DFT results

Crystal & Symmetry & System & Method & Theoretical band gap Eg [eV] & measured \\
\hline
ordered GaP0.5Sb0.5 & R3m, #160 & at 8 GPa & WC & 0.0 & - \\
CrMnP2 & P-3m1 & - & PBEsol & 0.0 & - \\
ordered Mo0.5W0.5Te2 & P-6m2, #187 & - & rev-vdW-DF2 & 0.7 & - \\
InKS2 & R-3m, #166 & +1.5% biaxial strain in the (0001) plane & GW (G0W0 from PBEsol) & 2.9 & - \\
zincblende ZnS & F-43m, #216 & +1% biaxial strain in the (001) plane & HSE06@PBE & 3.3 & unstrained ZnS (β, F-43m): band gap = 3.54 eV (300 K) \\
La3Si2 & P4/mbm, #127 & at 2 GPa & RPBE & 0.0 & - \\
SiO2 & P41212, #92 & at 5 GPa & HSE06@PBE & 7.7 & SiO2 (quartz, P3121) at ambient pressure: band gap = 9.0 eV (approximate) \\
KMgScN2 & P-4m2 & +0.8% uniaxial strain along [001] & PBE0+D3(BJ)-ATM & 3.2 & - \\